According to r²SCAN, a random alloy of Ni3Si0.5Sn0.5 (space group Pm-3m) has a mixing energy of 25.1 meV/atom, an interaction parameter of 0.401 eV per shared site, a density of 9.02 g/cm³ and a volume above Vegard's law of 0.5 %.

At the r2SCAN+rVV10 level, a random alloy of Pb0.629Ge0.371Te (space group Fm-3m) (remark: The cell didn't keep the structure that is given, since the atoms of one kind of site moved 0.13 Å together, so its values are those of a distorted form) shows a mixing energy of 21.4 meV/atom, an interaction parameter of 0.183 eV per shared site, a density of 7.39 g/cm³ and a volume above Vegard's law of 3.0 %.

At the r²SCAN level, a random alloy of Zr2Si0.75Ir0.25 (space group I4/mcm) shows a mixing energy of 38.4 meV/atom, an interaction parameter of 0.614 eV per shared site, a net spin moment of 0.00 μB/atom, a density of 7.12 g/cm³ and a volume above Vegard's law of -0.5 %.

According to r²SCAN, a random alloy of Y3Ru0.25Rh0.75 (space group Pnma) has a mixing energy of 2.2 meV/atom, an interaction parameter of 0.047 eV per shared site, a net spin moment of 0.10 μB/atom, a density of 5.64 g/cm³ and a volume above Vegard's law of 0.1 %.

At the r2SCAN+rVV10 level, a random alloy of GeSe0.875Te0.125 (space group Pnma) shows a mixing energy of 7.8 meV/atom, an interaction parameter of 0.142 eV per shared site, a density of 5.38 g/cm³ and a volume above Vegard's law of 1.2 %.

At the r2SCAN+rVV10 level, a random alloy of As2Te1.889Se1.111 (space group C2/m) shows a mixing energy of 9.0 meV/atom, an interaction parameter of 0.065 eV per shared site, a density of 5.76 g/cm³ and a volume above Vegard's law of 1.1 %.

At the r²SCAN level, a random alloy of Sc1.3In0.7Ge2O7 (space group C2/m) (remark: The cell didn't keep the structure that is given, since the atoms of one kind of site moved 0.09 Å together, so its values are those of a distorted form) shows a mixing energy of 0.4 meV/atom, an interaction parameter of 0.011 eV per shared site, a density of 4.74 g/cm³ and a volume above Vegard's law of -0.1 %.

According to r²SCAN, a random alloy of Nb1.5V1.5B4 (space group Immm) has a mixing energy of 51.2 meV/atom, an interaction parameter of 0.478 eV per shared site, a density of 6.45 g/cm³ and a volume above Vegard's law of 1.2 %.

According to r2SCAN+U, a random alloy of CaMo0.25Fe0.75O3 (space group Pnma) has a mixing energy of -105.4 meV/atom, an interaction parameter of -2.809 eV per shared site, a density of 4.52 g/cm³ and a volume above Vegard's law of 2.5 %.

At the r²SCAN level, a random alloy of Y0.75Bi0.25VO4 (space group I4_1/amd) shows a mixing energy of 2.2 meV/atom, an interaction parameter of 0.069 eV per shared site, a density of 4.77 g/cm³ and a volume above Vegard's law of 0.0 %.

At the r²SCAN level, a random alloy of ZnTi0.125Ge0.875O3 (space group R-3) shows a mixing energy of 6.0 meV/atom, an interaction parameter of 0.276 eV per shared site, a density of 6.12 g/cm³ and a volume above Vegard's law of 0.0 %.

According to r²SCAN, a random alloy of Pt3In0.5Zn0.5 (space group Pm-3m) has a mixing energy of 9.5 meV/atom, an interaction parameter of 0.152 eV per shared site, a density of 18.1 g/cm³ and a volume above Vegard's law of 0.2 %.

According to r²SCAN, a random alloy of Mn0.5Ga0.5Pd2 (space group Pnma) has a mixing energy of 16.3 meV/atom, an interaction parameter of 0.196 eV per shared site, a density of 10.34 g/cm³ and a volume above Vegard's law of 0.0 %.

According to r2SCAN+rVV10, a random alloy of InAs0.889Sb0.111 (space group F-43m) has a mixing energy of 7.0 meV/atom, an interaction parameter of 0.142 eV per shared site, a density of 5.62 g/cm³ and a volume above Vegard's law of 0.0 %.

At the r²SCAN level, a random alloy of Ag0.25Cu1.75ZnSiS4 (space group Pc) shows a mixing energy of 5.6 meV/atom, an interaction parameter of 0.206 eV per shared site, a density of 4.09 g/cm³ and a volume above Vegard's law of 0.0 %.

At the r2SCAN+U level, a random alloy of Ta2V0.667Ni0.333O6 (space group P42/mnm) shows a mixing energy of 0.5 meV/atom, an interaction parameter of 0.021 eV per shared site, a net spin moment of 0.00 μB/atom, a density of 8.20 g/cm³ and a volume above Vegard's law of 0.0 %.